{"compound": "Mg-Ag-Pd-Zn compound Mg2Ag3PdZn2", "space_group": "Fmmm, #69", "method": "r²SCAN", "bulk modulus K [GPa]": 95}
{"compound": "hafnium tantalum niobium nitride HfTaNb4N6", "space_group": "P-6m2, #187", "method": "PET-OMat-S (machine-learned potential)", "bulk modulus K [GPa]": 317}
{"compound": "In2Al2As3Sb", "space_group": "Amm2, #38", "method": "PET-MAD-S 1.6+D3(BJ) (machine-learned potential)", "bulk modulus K [GPa]": 60}
{"compound": "SrCaNI", "space_group": "R-3m, #166", "method": "GGA-PBEsol", "bulk modulus K [GPa]": 51}
{"compound": "Mg6SeS5", "space_group": "Pm", "method": "PET-OMAD-S+D3(BJ) (machine-learned potential)", "bulk modulus K [GPa]": 57}
{"compound": "Mg3Y3CuZn2", "space_group": "P-62m", "method": "GGA-PBEsol", "bulk modulus K [GPa]": 61}
{"compound": "Ti-V-Rh compound Ti6VRh5", "space_group": "Cmmm, #65", "method": "GGA-PBEsol", "bulk modulus K [GPa]": 202}
{"compound": "Mg-Y-Co-Cu compound MgYCo3Cu", "space_group": "R3m, #160", "method": "SevenNet-l3i5 (machine-learned potential)", "bulk modulus K [GPa]": 110}
{"compound": "tungsten cobalt nickel silicide WCoNi2Si5", "space_group": "P3m1, #156", "method": "MACE-MPA-0 (machine-learned potential)", "bulk modulus K [GPa]": 173}
{"compound": "Ge7Sb", "space_group": "R3m, #160", "method": "HSE", "remark": "doubtful: the cell is unstable against strain in DFT", "bulk modulus K [GPa]": 77}
{"compound": "Ti8AlGa5", "space_group": "C2/m", "method": "GGA-PBEsol", "bulk modulus K [GPa]": 130}
{"compound": "Cs2CdGeTe4", "space_group": "I-42m, #121", "method": "PET-MAD-S 1.6 (machine-learned potential)", "bulk modulus K [GPa]": 17}